DFT results

Ag₂VCl₅Br (space group I4mm, #107)
functional: PBEsol+DMFT
maximum dynamically screened moment of a d shell in the paramagnetic state: 2.119 μB
largest instantaneous d-electron local moment: 2.426 μB